Calculations on Zn2Te3O8 (C2/c) (+1% biaxial strain in the (001) plane) with PBEsol yield an electron band mass of 1.18 mₑ.